Calculated properties

(101) surface of α-cristobalite SiO2 with 4.9 Q³ silanols/nm², band of the antisymmetric deformation of CH3 bonded to N (8 modes per cell) at the reacting site after the step O-Mo(NMe2)3* → O-MoH(NMe2)2* + MeN=CH2 (earlier: Mo(NMe2)4 binds at O-H and loses NMe2 as HNMe2), 1.6 nm² per periodic cell
functional: PBEsol
remark: not checked against measurements; the product may have lower forms; rough, from few k-points
in-plane IR intensity per cell (x + y): 56 km/mol

clean β-Si3N4(0001) surface, band of the C-H stretch of CH3 bonded to two Si (the highest in wavenumber of 3 such; one mode per cell) at the reacting site after the step SiMe3(NMe2) → SiMe3* + NMe2*, 1.5 nm² per periodic cell
functional: r2SCAN+rVV10
remark: not checked against measurements; the product may have lower forms
IIR per cell (E ⊥ surface): 0.1 km/mol

(110)-oriented silicon with hydrogen surface termination outside the reaction site, band of the antisymmetric deformation of SiH3 bonded to Si (2 modes per cell) at the reacting site after the step SiH3CH3(g) → SiH3* + CH3* (at two bonded surface atoms (bare Si and bare Si)), 1.3 nm² per periodic cell
functional: r2SCAN+rVV10
remark: not checked against measurements; the product may have lower forms
IIR per cell (E ⊥ surface): 2.2 km/mol